DFT results

formula & symmetry & case & functional & remark & result \\
\hline
Pb2O3 & R-3 & N on O's site & r2SCAN+rVV10 with HSE06 band edges & further charges may be stable & charge-state transition level (+/2+) referenced to the VBM 0.62 eV; charge-state transition level (+/2+) under the CBM 1.65 eV; charge-state transition level (0/+) referenced to the VBM 0.75 eV; charge-state transition level (0/+) under the CBM 1.53 eV; charge-state transition level (-/0) referenced to the VBM 0.91 eV; charge-state transition level (-/0) under the CBM 1.37 eV \\
InAlN2 & Pna21 & In vacancy & r2SCAN with HSE06 band edges & - & charge-state transition level (-/0) referenced to the VBM 1.69 eV; charge-state transition level (-/0) under the CBM 1.09 eV; charge-state transition level (3-/2-) referenced to the VBM 2.47 eV; charge-state transition level (3-/2-) under the CBM 0.31 eV \\
CuAu-type In$_{0.5}$Ga$_{0.5}$As & - & In-site Mg (Mg$_{\mathrm{In}}$) & r2SCAN+rVV10 with HSE06 band edges & - & charge-state transition level (-/0) referenced to the VBM 0.02 eV; charge-state transition level (-/0) under the CBM 0.68 eV \\
4H-SiC & P6$_3$mc & defect pair of N at an interstitial site and N at an interstitial site (N$_{\mathrm{i}}$–N$_{\mathrm{i}}$) & hybrid DFT (HSE06) & the host may rearrange around N_i–N_i(+2) & charge-state transition level (0/2+) referenced to the VBM 1.64 eV; charge-state transition level (0/2+) under the CBM 1.50 eV \\
Cu2HfSe3 & C2/m & Nb on Hf's site & hybrid DFT (HSE06) & - & charge-state transition level (0/+) referenced to the VBM 0.42 eV; charge-state transition level (0/+) under the CBM 0.85 eV \\
baddeleyite (ZrO$_2$) & - & defect pair of Zr-site Sr and Zr-site Ca (Sr$_{\mathrm{Zr}}$–Ca$_{\mathrm{Zr}}$) & hybrid DFT (HSE06) & the host may rearrange around Ca_Zr–Sr_Zr(0); the host may rearrange around Ca_Zr–Sr_Zr(-2) & charge-state transition level (2-/0) referenced to the VBM 1.40 eV; charge-state transition level (2-/0) under the CBM 3.81 eV \\
Li3HoSb2 & P-3m1 & C on Sb's site & hybrid DFT (HSE06) & 4f levels left out & charge-state transition level (-/0) referenced to the VBM 0.00 eV; charge-state transition level (-/0) under the CBM 0.14 eV \\
tetragonal garnet CaGeO$_3$ & - & Ca-on-Ge antisite (Ca$_{\mathrm{Ge}}$), site 4b at 0 0.25 0.62 & hybrid DFT (HSE06) & further charges may be stable & charge-state transition level (2-/-) referenced to the VBM 1.22 eV; charge-state transition level (2-/-) under the CBM 3.35 eV \\
YPS$_4$ & I4$_1$/acd & Y-site Zr (Zr$_{\mathrm{Y}}$), site 8a at 0 0.25 0.38 & r2SCAN with HSE06 band edges & - & charge-state transition level (0/+) referenced to the VBM 2.26 eV; charge-state transition level (0/+) under the CBM 0.95 eV; charge-state transition level (-/0) referenced to the VBM 2.55 eV; charge-state transition level (-/0) under the CBM 0.65 eV; charge-state transition level (3-/-) referenced to the VBM 2.89 eV; charge-state transition level (3-/-) under the CBM 0.32 eV \\
β-Zn$_2$P$_2$O$_7$ & C2/m & Zn-site Cu (Cu$_{\mathrm{Zn}}$) & hybrid DFT (HSE06) & - & charge-state transition level (-/0) referenced to the VBM 3.89 eV; charge-state transition level (-/0) under the CBM 2.04 eV \\
wurtzite AlN & - & defect pair of N-site O and Al-site B (O$_{\mathrm{N}}$–B$_{\mathrm{Al}}$) & PBE0 & - & charge-state transition level (0/+) referenced to the VBM 5.13 eV; charge-state transition level (-/0) referenced to the VBM 5.45 eV \\
Ta$_2$Pt$_3$Se$_8$ & Pbam & Se-site N (N$_{\mathrm{Se}}$), site 4g at 0.03 0.84 0 & r2SCAN with HSE06 band edges & - & charge-state transition level (-/+) referenced to the VBM 0.23 eV; charge-state transition level (-/+) under the CBM 0.94 eV \\
Y$_4$Ga$_2$O$_9$ & P2$_1$/c & Ga vacancy (V$_{\mathrm{Ga}}$), site 4e at 0.09 0.67 0.39 & hybrid DFT (HSE06) & further charges may be stable & charge-state transition level (3-/-) referenced to the VBM 2.48 eV; charge-state transition level (3-/-) under the CBM 2.85 eV \\
Cs$_2$CdSn$_3$Se$_8$ & P2$_1$2$_1$2$_1$ & Sn-site Co (Co$_{\mathrm{Sn}}$), site 4a at 0.23 0.43 0.98 & hybrid DFT (HSE06) & - & charge-state transition level (-/0) referenced to the VBM 0.60 eV; charge-state transition level (-/0) under the CBM 1.42 eV; charge-state transition level (2-/-) referenced to the VBM 1.36 eV; charge-state transition level (2-/-) under the CBM 0.65 eV \\
Ca$_3$InP$_3$ & Pnma & Ca-site Li (Li$_{\mathrm{Ca}}$), site 4c at 0.27 0.25 0.29 & hybrid DFT (HSE06) & further charges may be stable & charge-state transition level (-/0) referenced to the VBM 0.02 eV; charge-state transition level (-/0) under the CBM 1.66 eV \\
tetragonal rutile SnO$_2$ & - & defect pair of Sn-site Nb and Sn-site Ga (Nb$_{\mathrm{Sn}}$–Ga$_{\mathrm{Sn}}$) & PBE0 & - & charge-state transition level (0/+) referenced to the VBM 0.73 eV \\